DFT results

[LAK on r2SCAN geometries] amorphous InGaZnO4, In atom (bonded to 5 O; to 6 O without the defect; 2.38 Å from the defect) at an O vacancy holding one H (charge +1; as H on metal; the missing O was bonded to 3 In and 1 Zn; nearest metals Zn at 1.8 Å, In at 2.1 Å, In at 2.4 Å, In at 2.5 Å and Ga at 3.6 Å) (remark: such values missed their lab check, which had only other elements; a learned potential made the glass): C_Q(¹¹⁵In) = 270 MHz